Computed values

Crystal & Symmetry & Method & Energy of mixing from ScRu and AlRu in the Pm-3m structure [meV/atom] \\
\hline
ScAlRu2 & Fm-3m & RPA@r²SCAN & 51.26 \\